{"formula": "CsAmTe2", "sg": "R-3m", "xc": "r2SCAN+rVV10", "real part of the dielectric function at 633 nm": 5.5, "imaginary part of the dielectric constant at a wavelength of 633 nm": 3.3}
{"formula": "Sc2CoZn3", "sg": "R-3m", "xc": "r2SCAN", "bulk modulus [GPa]": 100}